Computed values

1. diamond cubic Si in Fd-3m, defect pair of a substitutional In atom and a substitutional Se atom (In_Si–Se_Si), charge 0, spin 1/2, about C3v symmetry, nucleus: Si with 3 Si at 2.34 Å and 1 Se at 2.48 Å, with the most spin, mean of 3 alike: PBEsol on HSE06 geometries (remark: probably depends on the cell's size; the isotropic part lacks core polarization) Fermi-contact hyperfine coupling a for silicon-29 -19.8 MHz, ²⁹Si anisotropic HFCC A_aniso (A∥ = A_iso + 2A_aniso) -10.3 MHz
2. the gas-phase abstraction Ta(CH3)3Cl2 + H → Ta(CH2)(CH3)2Cl2 + H2: transition-state theory with Eckart tunneling on PW6B95-D3(BJ)//ωB97X-D3(BJ) (remark: not checked against measurements) base-10 logarithm of the limiting high-pressure rate constant k_∞ in cm³ molecule⁻¹ s⁻¹ at 100 °C -12.6, base-10 logarithm of the limiting high-pressure rate constant k_∞ in cm³ molecule⁻¹ s⁻¹ at 200 °C -12.1, base-10 logarithm of the limiting high-pressure rate constant k_∞ in cm³ molecule⁻¹ s⁻¹ at 300 °C -11.7, base-10 logarithm of the limiting high-pressure rate constant k_∞ in cm³ molecule⁻¹ s⁻¹ at 400 °C -11.4